PBEsol gives a (001)-cut slab of LaRuIn4 (thickness: approx. 15 Å, indexing: ordered cell) (remark: doubtful: the average over energy may be far from the value at the Fermi level itself, and can even change the other way) a density of states within about 0.2 eV of the Fermi energy of 0.530 states/eV per atom.